First-principles data

Q: What does r²SCAN+rVV10 give for a free-standing (101) film of 6 cation layers cut from rutile (P42/mnm) GeO2 (2×1 cell, with 1 H2O taken up on each face per 46 Å² cell) (remark: not checked against measurements)?
A: The in-plane surface stress τ in the direction of the 8.81 Å cell vector (positive in tension) is 1.15 N/m, the tension-positive surface stress at right angles to the cell's 8.81 Å side is 2.37 N/m and the shear surface stress along the 8.81 Å cell edge (absolute value) is 0.00 N/m.

Task: estimate the r²SCAN-D4//ωB97X-D3(BJ) result for the gas-phase dissociative electron attachment e⁻ + TiCp2Cl → TiCpCl⁻ + Cp (remark: not checked against measurements; a ground state's spin is unsure).
Answer: 0 K thermochemical threshold energy 2.88 eV

Task: estimate the PBEsol result for diffusion of the Al vacancy along the coincidence interface of RuAl(110) with Si-terminated 3C-SiC(111) (near-coincidence 13:20 cell, rotated through 16.1°, SiC layer under 0.8% and -1.3% in-plane strain) (remark: the same calculation in r2SCAN missed its lab check; an idealized interface).
Answer: activation energy for migration along [001] 2.79 eV and activation energy for migration along [1-10] 2.79 eV

Task: estimate the r²SCAN+rVV10 result for Mn_6 cluster on the clean m-HfO₂(-111) surface (most stable three-dimensional or standing geometry).
Answer: d_min(Mn-Mn) in the cluster 2.30 Å, nearest-neighbour distance to surface O 1.93 Å, q_B(cluster) 0.86 e, sum of the Hirshfeld spin moments of the cluster atoms 3.9 μB and metal–support adhesion energy of the whole cluster, with the free cluster held in its adsorbed shape (positive if bound) 6.68 eV

Q: What does PBE0-D3(BJ) give for the gas-phase reaction Al(N(CH3)2)F2 → AlF2 + N(CH3)2 (remark: not checked against measurements)?
A: The ΔH_rxn at 298 K is 368.7 kJ mol⁻¹ and the Δ_rS(298 K, 1 bar) is 187 J/(mol K).

Q: What does r²SCAN give for cubic Ta (Im-3m) (one-dimensional strain normal to (110), laterally clamped) (remark: past the first instability in r2SCAN)?
A: The true tensile stress σ at ε = 9% is 20.4 GPa, the true tensile stress σ at ε = 12% is 24.5 GPa, the true tensile stress σ at ε = 15% is 27.8 GPa, the true tensile stress σ at ε = 18% is 30.6 GPa, the true tensile stress σ at ε = 21% is 32.9 GPa and the true tensile stress σ at ε = 24% is 34.7 GPa.

Q: What does rev-vdW-DF2 give for Pd on Pt's site beside a vacancy of Se in free-standing monolayer 1T-PtSe2?
A: The ground-state charge for electron chemical potential at midgap is 0.00 e.

Q: What does r²SCAN+rVV10 give for an Al atom (bonded to 3 C, and to O of the surface) of intact adsorbed AlEt3 on silylated SiO₂ (α-cristobalite, (101) face) with 2.4 –OSi(CH₃)₃ and 2.4 residual OH per nm² (0.61 nm⁻² coverage) (remark: one of several forms of this termination)?
A: The minimum bond distance r_min(Al–C) is 1.97 Å, the longest Al-C bond distance is 1.98 Å, the adsorbate–surface Al–O bond length is 2.00 Å and the vertical distance above the highest heavy atom of the adsorbate-free surface is -1.5 Å.

Q: What does RPBE//rev-vdW-DF2 give for cyclo-CH₂CH₂CH₂CHCHCH adsorbed on Co(0001) (remark: the same calculation in rev-vdW-DF2 missed its lab check)?
A: The formation energy relative to CH₄(g) and H₂(g) is 6.76 eV.

Q: What does HSE06 give for O on C's site next to a vacancy of Si in 3C-SiC (F-43m) (3C polytype, charge 0, spin 1, about C3v symmetry, nucleus: Si with 4 C at 1.83 to 1.91 Å, 1.83 Å from the atom with the most spin, mean of 6 alike)?
A: The integrated spin magnetization in the atom's Voronoi volume is 0.009 electrons, the s contribution to the site's PAW-sphere spin magnetisation is -0.002 electrons, the PAW-sphere p spin population of the atom is -0.004 electrons and the N_d↑ − N_d↓ in the atom's PAW sphere is 0.009 electrons.

Q: What does HSE06 give for pyrite-type RhSe2 (Pa-3) (r2SCAN structure)?
A: The ballistic conductance per unit area across the (001) plane is 0.606 ×10¹⁵ S/m², the ballistic conductance per unit area across the (110) plane is 0.625 ×10¹⁵ S/m² and the ballistic conductance per unit area across the (111) plane is 0.627 ×10¹⁵ S/m².

Q: What does HSE06 give for the Cr adatom defect in free-standing monolayer WSe₂ (2H phase) (remark: such values missed their lab check)?
A: The transition level ε(0/+) measured from the VBM is 1.12 eV, the donor ionization energy (0/+) is 0.96 eV and the ε(+1/0) − E_vac is -4.36 eV.

Task: estimate the ωB97M-V//ωB97X-D3(BJ) result for the gas-phase protolysis Nb((CH3)3CN)(N(CH3)2)3 + HCOOH → Nb((CH3)3CN)(N(CH3)2)2(HCOO) + HN(CH3)2 (remark: this method missed its lab check on transition metals' reaction enthalpies).
Answer: heat of reaction ΔH at 298 K -88.2 kJ mol⁻¹, reaction free energy ΔG at 100 °C and 1 bar -88.2 kJ mol⁻¹, reaction free energy ΔG at 200 °C and 1 bar -88.4 kJ mol⁻¹, reaction free energy ΔG at 300 °C and 1 bar -88.6 kJ mol⁻¹ and reaction free energy ΔG at 400 °C and 1 bar -88.8 kJ mol⁻¹

Q: What does ωB97X-D3(BJ) give for gaseous B(OiPr) (name: isopropoxoboron)?
A: The charge on the B atom from Hirshfeld population analysis (HPA) is -0.05 e and the q_Hirshfeld(OiPr) is 0.05 e.

Q: What does HSE06 give for the F_O–N_O pair in bixbyite In₂O₃ (charge +1, spin 1/2, about C1 symmetry, nucleus: In with 5 O at 2.17 to 2.21 Å and 1 N at 2.21 Å, 2.21 Å from the atom with the most spin)?
A: The e²Qq/h of ¹¹⁵In is 167 MHz, the quadrupolar asymmetry parameter η_Q is 0.78, the integrated spin magnetization in the atom's Voronoi volume is -0.003 electrons, the s contribution to the site's PAW-sphere spin magnetisation is -0.006 electrons, the PAW-sphere p spin population of the atom is -0.004 electrons and the N_d↑ − N_d↓ in the atom's PAW sphere is 0.002 electrons.

Q: What does ωB97M-V//ωB97X-D3(BJ) give for the gas-phase dissociative ionization e⁻ + GaHEt2 → GaHEt⁺ + C2H5 + 2 e⁻ (remark: not checked against measurements)?
A: The 0 K thermochemical threshold energy is 9.27 eV.